Computed values

RbSbF6 (R-3); DD-r2SCANH with spin-orbit coupling; theoretical VBM–CBM gap 12.1 eV
NaLiCdO2 (P3m1, #156); r2SCAN, averaged at 300 K; direction-averaged hole mass 3.08 m₀
LiRaBr3 (Pm-3m, #221); DD-r2SCANH with spin-orbit coupling; offset of the lowest direct gap above the band gap computed with DD-r²SCANH 0.00 eV
Th5Bi3Sb (P6_3/mcm, #193); r2SCAN+rVV10; net spin moment 0.0 μ_B/atom
LiAgO (I4/mmm, #139); G₀W₀@r2SCAN (with r2SCAN's spin-orbit coupling added); minimum vertical band gap from one-shot GW with spin-orbit coupling 3.12 eV; theoretical direct QP gap minus fundamental QP gap (G_0W_0, SOC included) 0.50 eV
pyrochlore Pb2Ta2O7 (Fd-3m); HSE06 hybrid DFT; mean atomic volume 14 Å³ per atom
Mg2SnGeP4 (I-4); HSE06 hybrid DFT; theoretical VBM–CBM gap 2.3 eV
Ba2PbTeO6 (C2/m, #12); a calculation of effective masses (r2SCAN on HSE06's structure, without spin-orbit coupling); average effective mass of holes with the r²SCAN functional 0.92 m₀; electron DOS mass 0.52 m₀; m*_e along the lightest axis 0.43 m₀; heaviest principal electron mass 0.48 m₀; energy separation to the next conduction band at the CBM 2.42 eV; DOS effective mass m_d* for holes 1.84 m₀
MgInF3 (Pm-3m, #221); r2SCAN meta-GGA; net spin moment 0.0 μ_B/atom
ordered Na0.5Li0.5S (P6_3/mmc, #194); r2SCAN meta-GGA; formation energy -1.0 eV/atom
Ag2PtBr6 (P-31m, #162); r2SCAN with spin-orbit coupling; VBM spin splitting (r2SCAN) 0.000 meV; Rashba parameter at the VBM (r2SCAN) 0.00 eV Å; conduction-band-edge spin splitting calculated with r²SCAN 0.000 meV; Rashba parameter at the conduction band minimum (r2SCAN) 0.00 eV Å; valley splitting Δ_v of the valence band edge at the r²SCAN level 0.000 meV
Sm3SbO7 (Amm2); r2SCANh; formation energy -3.2 eV/atom
KNaSb2S4 (C2); r2SCAN meta-GGA; formation energy -0.8 eV/atom
HfNI (Pmmn); rev-vdW-DF2; formation energy -1.5 eV/atom
Cs2CuHCl6 (I4/mmm, #139); the Bethe-Salpeter equation (on r2SCAN's bands); BSE binding energy of the lowest singlet exciton 1.411 eV; energy offset ΔE of the lowest optically bright exciton from the lowest singlet state 787 meV; energy of the first non-dark singlet exciton relative to the lowest singlet 708 meV; energy of the lowest singlet exciton relative to the lowest triplet 274.8 meV
ThSeS (P2_1/m, #11); r2SCAN meta-GGA; net spin moment 0.0 μ_B/atom
TiNi2Be4 (I4/mmm); a learned potential, which relaxed it where DFT didn't; relaxed volume (MLIP only) 9.83 Å³ per atom; ML-potential formation energy at its own relaxed geometry -0.251 eV/atom; ML-potential energy above competing phases at the potential's own optimised structure 123 meV/atom
BiPO4 (I41/a); r2SCAN+rVV10; net spin moment 0.0 μ_B/atom
AlIrS (P2_13, #198); r2SCAN meta-GGA; mean atomic volume 17 Å³ per atom
RbMnBi (P4/nmm, #129); HSE06 hybrid DFT; theoretical smallest direct band-gap energy E_g,dir 1.12 eV
NaZnP (Pnma, #62); HSE06 hybrid DFT; theoretical smallest direct band-gap energy E_g,dir 1.99 eV
CaMgPt2 (P4/mmm, #123); r2SCAN meta-GGA; solar absorptance of a flat surface 29 %; localised surface plasmon Q factor (−ε_1/ε_2) for 633 nm light 1.07; R(633 nm) 73 %; visible light transmittance of a film 10 nm thick 32 %
Ca2Pt2Cd (Immm, #71); r2SCAN+rVV10, from the optical spectrum; plasma frequency of the Drude term 5.08 eV
β-GaTe; r2SCAN+rVV10; lowest zone-center optical phonon frequency 17 1/cm; top of the phonon spectrum at Γ with the LO–TO correction applied 288 1/cm